First-principles data

With r²SCAN, we obtain for Mo₂S₃ in contact with 3C-SiC(110) an interfacial energy of 1.76 J m-2.
With r²SCAN, we obtain for CoSi in contact with 6H-SiC(000-1) an interfacial energy of 2.05 J m-2.
With r²SCAN, we obtain for Mo2B on N-terminated diamond(001) an interfacial energy of 2.23 J m-2.
With r²SCAN, we obtain for Pd₂B in contact with F-terminated diamond(100) an interfacial energy of -2.80 J m-2.
With r²SCAN, we obtain for YSb in contact with AlN(000-1) an interfacial energy of 1.66 J m-2.
Calculations on VP₄ in contact with ZnO(000-1) with r²SCAN yield an interfacial energy of 0.98 J m-2.
Calculations on YRh₂ in contact with ZnO(000-1) with r²SCAN yield an interfacial energy of -2.40 J m-2.
With r²SCAN, we obtain for ZrMo2 on GaN(000-1) an interfacial energy of -0.68 J m-2.
Calculations on MgY in contact with diamond(100) with r²SCAN yield an interfacial energy of 1.76 J m-2.
Calculations on Rh₂Si in contact with 6H-SiC(0001) with r²SCAN yield an interfacial energy of 1.33 J m-2.
Calculations on ScB12 on α-Ga2O3(0001) with r²SCAN yield an interfacial energy of -1.35 J m-2.
Calculations on LaTe in contact with O-terminated diamond(100) with r²SCAN yield an interfacial energy of -3.28 J m-2.
Calculations on HfSi in contact with Si(100), with Mo segregation with r²SCAN yield an interfacial energy of 1.52 J m-2.
Calculations on Au₂Pb in contact with AlGaN₂(0001) with r²SCAN yield an interfacial energy of 1.13 J m-2.
Calculations on the copper–vanadium interface with r²SCAN yield an interfacial energy of 0.60 J m-2 and an ideal work of separation of 3.613 J m-2.
With r²SCAN, we obtain for IrGa in contact with 6H-SiC(0001) an interfacial energy of 0.92 J m-2.
Calculations on Ni₃Ge in contact with SiGe(100) with r²SCAN yield an interfacial energy of 0.75 J m-2.
Calculations on Pt in contact with AlGaAs₂(110) with r²SCAN yield an interfacial energy of -1.50 J m-2.
Calculations on TiN in contact with InAlAs₂(110) with r²SCAN yield an interfacial energy of 1.75 J m-2.
With r²SCAN, we obtain for ZrZn on 6H-SiC(000-1) an interfacial energy of 1.60 J m-2.
With r²SCAN, we obtain for Cr in contact with GaAs(100) an interfacial energy of 1.63 J m-2.
Calculations on ScSb in contact with Ge(111) with r²SCAN yield an interfacial energy of 0.24 J m-2.
With r²SCAN, we obtain for Ru in contact with InAs(100) an interfacial energy of 1.24 J m-2.
Calculations on Nb in contact with BeTe(110) with r²SCAN yield an interfacial energy of 0.35 J m-2.
Calculations on TaC in contact with Si(111) with r²SCAN yield an interfacial energy of 1.21 J m-2.
With r²SCAN, we obtain for ZrCu₅ in contact with diamond(100) an interfacial energy of 3.15 J m-2.
With r²SCAN, we obtain for IrTe₂ in contact with 3C-SiC(100) an interfacial energy of 1.63 J m-2.
With r²SCAN, we obtain for CaSi on AlGaSb2(001) an interfacial energy of -0.18 J m-2.
With r²SCAN, we obtain for TaNi₃ in contact with Si(111) an interfacial energy of -0.04 J m-2.
With r²SCAN, we obtain for MoSi₂ in contact with Ge(110) an interfacial energy of 1.63 J m-2.
Calculations on YAs in contact with AlGaN₂(000-1) with r²SCAN yield an interfacial energy of 1.91 J m-2.
Calculations on PdBi₂ in contact with AlN(0001) with r²SCAN yield an interfacial energy of 1.95 J m-2.